First-principles data

PBEsol gives a neutral Ni vacancy in CoNiCu2 (P3m1) (36-atom cell, from the pure elements) a formation enthalpy of 1.8 eV.

optB88-vdW gives a neutral O interstitial in BaBiBO4 (No. 12) (42-atom supercell, referenced to the pure elements) (remark: doubtful: it includes the strain energy of another functional's geometry) a formation enthalpy of 0.3 eV.

r2SCAN gives a neutral Rh vacancy (10-fold site) in CuRh2Sn2 (Pmma) (30-atom cell, from the pure elements) a formation enthalpy of 1.0 eV.

PET-MAD-S 1.6 (machine-learned potential) gives a neutral Ti-on-Zn antisite in Ti3ZnN (Pm-3m) (35-atom cell, from the pure elements) a formation enthalpy of 0.3 eV.

PBEsol predicts that a neutral Ga vacancy in ordered Ga0.2Al0.8N (No. 8) (50-atom supercell, referenced to the pure elements) has a formation enthalpy of 7.7 eV.

PET-MAD-S 1.6 (machine-learned potential) predicts that a neutral Pt interstitial in Pt2NiCuAl6 (P3m1) (30-atom cell, from the pure elements) has a formation enthalpy of -1.8 eV.

rVV10 predicts that a neutral interstitial O atom in Sn3Se4 (No. 166) (28-site supercell, μ_Se at the Se-rich limit) has a formation enthalpy of -0.6 eV.

PET-OMat-S (machine-learned potential) predicts that a neutral N vacancy (site 2 of 5) in Al3B2N5 (No. 160) (40-atom supercell, referenced to the pure elements) has a formation enthalpy of 3.6 eV.

SevenNet-0 (machine-learned potential) predicts that a neutral interstitial O atom in CaMg8Al4 (No. 12) (26-atom supercell, referenced to the pure elements) has a formation enthalpy of -4.4 eV.

PBEsol predicts that a neutral Pt vacancy (site 3 of 4) in TiPt9Cu2 (No. 123) (48-atom supercell, referenced to the pure elements) has a formation enthalpy of 1.7 eV.

r2SCAN+SOC gives a neutral In vacancy in Mg4Ag3In (No. 123) (64-atom supercell, referenced to the pure elements) (remark: doubtful: it includes the strain energy of another functional's geometry) a formation enthalpy of 0.5 eV.

MACE-MPA-0 (machine-learned potential) predicts that a neutral Pt antisite on the Ga site in BaPt2Ga2 (No. 139) (25-atom supercell, referenced to the pure elements) has a formation enthalpy of 0.8 eV.

r2SCAN+rVV10 gives a neutral Fe antisite on the Pt site (site 1 of 4) in Fe2Pt9Zn (No. 123) (48-atom supercell, referenced to the pure elements) (remark: doubtful: it includes the strain energy of another functional's geometry) a formation enthalpy of -0.2 eV.

PBEsol gives a neutral Hf antisite on the Ni site in Hf3TaNi2 (No. 42) (36-atom supercell, referenced to the pure elements) a formation enthalpy of 2.6 eV.

r2SCAN gives a neutral Ti interstitial in Ti4Zr2C5 (No. 166) (33-atom supercell, referenced to the pure elements) a formation enthalpy of 2.0 eV.

GAM predicts that a neutral Y-on-In antisite in Y3PdAuAgIn3 (P3) (27-atom cell, from the pure elements) (remark: doubtful: it includes the strain energy of another functional's geometry) has a formation enthalpy of 1.2 eV.

MACE-MPA-0 (machine-learned potential) gives a neutral S vacancy (site 4 of 5) in ordered Hg0.6Zn0.4S (No. 8) (30-atom supercell, referenced to the pure elements) a formation enthalpy of 1.2 eV.

AM05 gives a neutral Mg antisite on the Ni site in C15b MgLaNi4 (24-atom supercell, referenced to the pure elements) (remark: doubtful: it includes the strain energy of another functional's geometry) a formation enthalpy of 0.5 eV.

r2SCAN gives a neutral Te interstitial in TiSn3S6Te2 (No. 156) (36-atom supercell, referenced to the pure elements) (remark: doubtful: it includes the strain energy of another functional's geometry) a formation enthalpy of 2.2 eV.

PET-OMat-S (machine-learned potential) gives a neutral Cd vacancy (site 6 of 6) in ordered CdS0.5Se0.5 (No. 25) (32-atom supercell, referenced to the pure elements) a formation enthalpy of 3.2 eV.

N12 gives a neutral Sb vacancy (next to 2 Al and 2 In) in In3Al2AsSb4 (C2) (30-atom cell, from the pure elements) (remark: doubtful: it includes the strain energy of another functional's geometry) a formation enthalpy of 3.0 eV.

PBEsol predicts that a neutral P vacancy (site 2 of 3) in GaAl5P6 (No. 115) (48-atom supercell, referenced to the pure elements) has a formation enthalpy of 4.0 eV.

r2SCAN gives a neutral Mo vacancy in TaTiMo2Al12 (No. 139) (32-atom supercell, referenced to the pure elements) a formation enthalpy of 1.7 eV.

r2SCAN+SOC predicts that a neutral Se vacancy (site 5 of 5) in ordered ZnS0.125Se0.875 (No. 8) (32-atom supercell, referenced to the pure elements) (remark: doubtful: it includes the strain energy of another functional's geometry) has a formation enthalpy of 3.9 eV.

r2SCAN gives a neutral Ga vacancy (next to 2 Ni) in CaNiGa4 (No. 51) (24-atom supercell, referenced to the pure elements) (remark: doubtful: it includes the strain energy of another functional's geometry) a formation enthalpy of 0.5 eV.

rVV10 predicts that a neutral Pd vacancy (site 1 of 2) in ordered PdTeSe0.5S0.5 (No. 4) (24-atom supercell, referenced to the pure elements) (remark: doubtful: it relaxed to a cell whose proportions differ from the given one's by over 8%) has a formation enthalpy of 1.0 eV.

AM05 gives a neutral Cd vacancy in Sr2CdAs2 (No. 36) (30-atom supercell, referenced to the pure elements) (remark: doubtful: it includes the strain energy of another functional's geometry) a formation enthalpy of 2.2 eV.

r2SCAN gives a neutral interstitial C atom in Ta4Cr9 (No. 166) (52-site supercell, μ_Cr at the Cr-rich limit) a formation enthalpy of 0.2 eV.

r2SCAN predicts that a neutral Ta vacancy (next to 12 Fe, 1 Ga and 3 Nb) in Ta2NbFe8Ga (No. 156) (36-atom supercell, referenced to the pure elements) (remark: doubtful: it includes the strain energy of another functional's geometry) has a formation enthalpy of 3.3 eV.

r2SCAN+SOC gives a neutral Sn vacancy (9-fold site) in Ti5Sn4 (No. 193) (36-site supercell, μ_Ti at the Ti-rich limit) (remark: doubtful: it includes the strain energy of another functional's geometry) a formation enthalpy of 2.8 eV.

r2SCAN+rVV10 gives a neutral B vacancy in SrCo3B2 (P6/mmm) (36-atom cell, from the pure elements) a formation enthalpy of 2.3 eV.

PBEsol gives a neutral Al antisite on the In site (next to 4 P) in ordered In0.75Al0.25P0.75Sb0.25 (No. 6) (32-atom supercell, referenced to the pure elements) a formation enthalpy of -0.3 eV.